Computed values

crystal; method; minimum atom–atom distance between film and substrate [Å]; interface dipole Δ [eV]
LaTe(100) [Fm-3m] on top of LaAlO3(11-20) [R-3c]; r2SCAN+rVV10; 2.35; -0.02
Pm-3m NbRh3(100) on Pbca PdS2(001); r2SCAN+rVV10; 2.36; -0.09
Pmmn Cu3Sn(100) on I-42d CuGaTe2(110); r2SCAN+rVV10; 2.44; 0.30
YbIn(110) [Pm-3m] on top of Cs2PtC2(10-10) [P-3m1]; r2SCAN+rVV10; 2.67; 2.68